First-principles data

Zn2InPN4 [I-4] / the Bethe-Salpeter equation for an X-ray absorption spectrum (on r2SCAN's bands) / BSE-calculated cross-section σ at the first peak of the nitrogen K-edge NEXAFS spectrum 1.82 Mb
InGa2N3 [Cmc21] / the Bethe-Salpeter equation for an X-ray absorption spectrum (on r2SCAN's bands) (remark: at one of N's 2 sites) / BSE-calculated cross-section σ at the first peak of the nitrogen K-edge NEXAFS spectrum 2.41 Mb
disulphur dinitride (S2N2) [P2_1/c] / the Bethe-Salpeter equation for an X-ray absorption spectrum (on r2SCAN's bands) / BSE-calculated cross-section σ at the first peak of the nitrogen K-edge NEXAFS spectrum 3.43 Mb
wurtzite-derived Zn3MoN4 / the Bethe-Salpeter equation for an X-ray absorption spectrum (on r2SCAN's bands) (remark: at one of N's 3 sites) / BSE-calculated cross-section σ at the first peak of the nitrogen K-edge NEXAFS spectrum 1.83 Mb
CuC2NH5I [C2/c] / the Bethe-Salpeter equation for an X-ray absorption spectrum (on r2SCAN's bands) / BSE-calculated cross-section σ at the first peak of the nitrogen K-edge NEXAFS spectrum 4.30 Mb
CuPN2 [I-42d] / the Bethe-Salpeter equation for an X-ray absorption spectrum (on r2SCAN's bands) / BSE-calculated cross-section σ at the first peak of the nitrogen K-edge NEXAFS spectrum 3.34 Mb
diammonium hexafluorotitanate ((NH4)2TiF6) [P-3m1] / the Bethe-Salpeter equation for an X-ray absorption spectrum (on r2SCAN's bands) / BSE-calculated cross-section σ at the first peak of the nitrogen K-edge NEXAFS spectrum 9.04 Mb
orthorhombic zinc tin nitride [Pna2_1], element: N, site: N2 / the Bethe-Salpeter equation for an X-ray absorption spectrum (on r2SCAN's bands) (remark: at one of N's 2 sites) / BSE-calculated cross-section σ at the first peak of the nitrogen K-edge NEXAFS spectrum 2.05 Mb
zinc carbodiimide (ZnCN2) [I-42d] / the Bethe-Salpeter equation for an X-ray absorption spectrum (on r2SCAN's bands) / BSE-calculated cross-section σ at the first peak of the nitrogen K-edge NEXAFS spectrum 3.71 Mb
MgAl2SiN4 [I-42m] / the Bethe-Salpeter equation for an X-ray absorption spectrum (on r2SCAN's bands) / BSE-calculated cross-section σ at the first peak of the nitrogen K-edge NEXAFS spectrum 2.66 Mb
ZrNF [P21/c] / the Bethe-Salpeter equation for an X-ray absorption spectrum (on r2SCAN's bands) / BSE-calculated cross-section σ at the first peak of the nitrogen K-edge NEXAFS spectrum 1.70 Mb
nitrogen oxychloride (NOCl) [P2_1/m] / the Bethe-Salpeter equation for an X-ray absorption spectrum (on r2SCAN's bands) / BSE-calculated cross-section σ at the first peak of the nitrogen K-edge NEXAFS spectrum 15.24 Mb
Cd(NH2)I [Pmma] / the Bethe-Salpeter equation for an X-ray absorption spectrum (on r2SCAN's bands) / BSE-calculated cross-section σ at the first peak of the nitrogen K-edge NEXAFS spectrum 2.57 Mb
PrNHCl [P63mc] / the Bethe-Salpeter equation for an X-ray absorption spectrum (on r2SCAN's bands) / BSE-calculated cross-section σ at the first peak of the nitrogen K-edge NEXAFS spectrum 2.25 Mb